According to HSE06, an As vacancy near the Al2O3/Ga-terminated GaAs(001) interface (d = 1.7 Å from interface 1 on the GaAs side, upper GaAs (001) face with cation termination contacting Al2O3, 4×Ga coordination) (remark: one site in one model; the defect moves or rebonds away from this site; this method missed its lab check) has an isotropic 75As hyperfine splitting constant of the atom bearing the most spin density, in the 0 charge state of 391.2 MHz.